{"formula": "MnAlN2", "sg": "I-42d", "xc": "r2SCANh", "volume [Å³ per atom]": 11}
{"formula": "CoNi4BiSb4", "sg": "Cmcm", "xc": "r2SCAN meta-GGA", "volume [Å³ per atom]": 17}